First-principles data

When the reaction Mo(CO)6 → Mo(CO)5* + CO* on clean NiSi(010) (Pnma setting, b the shortest axis) (1.13 nm² cell) is calculated with r2SCAN+rVV10 (remark: the slab has a lower form), the Bader charge of the reacting Ni atom at the transition state is -0.38 e, the Bader charge of the reacting Mo atom at the transition state is 1.45 e and the Bader charge of the reacting C atom at the transition state is 0.85 e.